Simulation summary

Formula	System	Method	Remark	Result
bare Co(0001)	surface Co atom (bonded to 9 Co, and to O of the adsorbate; 0.1 Å below the adsorbate-free surface's top heavy atom; one of 2 alike) beside intact adsorbed MoOCl4, coverage 1.19 per nm²	r2SCAN ΔSCF on r2SCAN+rVV10 geometries	its lab check passed, but had no case like this; its calibration, in a metal, may not carry over; at best metastable, as a reacted form is lower; about the mean of a spin-split line	Co 2p3/2 core-level binding energy relative to E_F (calibrated against one experimental peak) 778.38 eV
hydroxylated m-HfO₂(-111) with terminal and bridging OH coverages of 2.3 and 2.3 nm⁻²	Co atom (in C2CoNO3; bonded to N and 2 C, and to O of the surface) of the adsorbed product of the step Co(CO)3(NO) → Co(CO)2(NO)* + CO, coverage 0.76 per nm²	r2SCAN ΔSCF on r2SCAN+rVV10 geometries	its lab check passed, but had no case like this; its calibration, in a metal, may not carry over; the product may have lower forms; less sure, as electrons probably drifted into a level that the hole pulls down; less sure for a transition metal in a compound	E_B(Co 2p3/2) (adsorbate-free surface E_vac = 0, calibrated to one experimental line) 785.79 eV